Computed values

AgZnInTe₃ (Cm, no. 8) by r2SCAN+rVV10 => average electron effective mass 0.09 mₑ
C₁₀H₁₀O₂S₂ (P2₁, no. 4) by r2SCAN+rVV10 => average electron effective mass 6.10 mₑ
NaHf₂VF₁₁ (C2/m, no. 12) by r2SCAN+U => average electron effective mass 6.30 mₑ
LiPrHf2N4 (Cmcm) by DFT (r2SCAN) => average electron effective mass 0.39 mₑ
NaCuNpSe₃ (Cmcm, no. 63) by DFT (r2SCAN) => average electron effective mass 5.10 mₑ
Sr₃WO₆ (P2₁/c, no. 14) by DFT (r2SCAN) => average electron effective mass 1.10 mₑ
TlH3Cl6 (R3m) by r2SCAN+rVV10 => average electron effective mass 2.30 mₑ
Ca3Ga2Cl8 (C2/m) by r2SCAN+rVV10 => average electron effective mass 0.75 mₑ